First-principles data

Crystal, Symmetry, Functional, net magnetic moment μ [μ_B/atom]
NiIn2O4, C2, PBE+U, 0.00